Task: estimate the WC result for ScSn<sub>3</sub>Ge<sub>4</sub> in Pm-3m, no. 221 (remark: doubtful).
Answer: density of states within about 0.2 eV of the Fermi level 0.605 states/eV per atom